Calculated properties

- gaseous CoCp(SMe2)⁺, quartet, cation of: (cyclopentadienyl)(dimethyl sulfide)cobalt: B2GP-PLYP-D3(BJ)//ωB97X-D3(BJ) (remark: the doublet is spin-contaminated, so the true gap may differ much) electronic energy of the doublet relative to the quartet 0.59 eV
- gaseous Fe(CO)3(thf)⁺, quartet, cation of: tricarbonyl(tetrahydrofuran)iron: ωB97M-V//ωB97X-D3(BJ) (remark: a ground state's spin is unsure) electronic energy of the doublet relative to the quartet 0.24 eV